DFT results

When the (100) surface of RbMnTe2 [I-4m2] (4.3 Å film) is calculated with AM05, the average DOS within approximately ±0.2 eV of the Fermi level is 0.301 states/eV per atom, the spin polarization P close to the Fermi level is 95.23 % and the highest spin magnetic moment among all atomic sites is 4.109 Bohr magnetons. We ran LDA on a (0001) thin film of Zr3Al (about 10 Å thick) and found that its average DOS within approximately ±0.2 eV of the Fermi level is 1.518 states/eV per atom. We ran r²SCAN+rVV10 on β-Sn [I41/amd] and found that its average DOS within approximately ±0.2 eV of the Fermi level is 0.437 states/eV per atom and its Fermi velocity averaged over the Fermi surface is 13.35 10⁵ m/s. We ran revPBE on LaPd2Al2 [P4/nmm] and found that its average DOS within approximately ±0.2 eV of the Fermi level is 0.770 states/eV per atom. We ran optB86b-vdW on the (110) surface of Ti2TaAl3 [Pmmm] (9.2 Å film) and found that its average DOS within approximately ±0.2 eV of the Fermi level is 0.954 states/eV per atom. We ran PBE on the (100) surface of ordered Zr0.5Ti0.5Si [Pmn2_1] (5.6 Å film) and found that its average DOS within approximately ±0.2 eV of the Fermi level is 0.542 states/eV per atom. We ran PBEsol on the (100) surface of ZrTiN [Cmmm] (10.4 Å film) and found that its average DOS within approximately ±0.2 eV of the Fermi level is 0.684 states/eV per atom. We ran PBE on the (110) surface of face-centered cubic Ti (8.6 Å film) and found that its average DOS within approximately ±0.2 eV of the Fermi level is 1.486 states/eV per atom. We ran r²SCAN+rVV10 on the (111) surface of L12 MnPt3 (6.7 Å film) and found that its average DOS within approximately ±0.2 eV of the Fermi level is 0.811 states/eV per atom, its spin polarization P close to the Fermi level is -16.80 % and its highest spin magnetic moment among all atomic sites is 4.237 Bohr magnetons. We ran rev-vdW-DF2 on the (010) surface of HfMo [Cmmm] (14.7 Å film) and found that its average DOS within approximately ±0.2 eV of the Fermi level is 1.051 states/eV per atom. We ran PBE on the (010) surface of AgAl3 [C2/m] (4.4 Å film) and found that its average DOS within approximately ±0.2 eV of the Fermi level is 0.353 states/eV per atom. We ran r2SCAN on the (110) surface of fluorite-type CoSi2 [Fm-3m] (9.4 Å film) and found that its average DOS within approximately ±0.2 eV of the Fermi level is 0.516 states/eV per atom. When the (001) surface of β-FeB [Pnma] (6.0 Å film) is calculated with PBE, the average DOS within approximately ±0.2 eV of the Fermi level is 0.627 states/eV per atom, the spin polarization P close to the Fermi level is -38.65 % and the highest spin magnetic moment among all atomic sites is 2.067 Bohr magnetons. When the (100) surface of HfZrN [Pmn21] (6.6 Å film) is calculated with LDA, the average DOS within approximately ±0.2 eV of the Fermi level is 0.881 states/eV per atom. We ran PW91 on Pb4SiGe [P4/mmm] and found that its average DOS within approximately ±0.2 eV of the Fermi level is 0.321 states/eV per atom. When the (110) surface of Ru2ZnGe [P4/mmm] (6.3 Å film) is calculated with r2SCAN, the average DOS within approximately ±0.2 eV of the Fermi level is 1.134 states/eV per atom.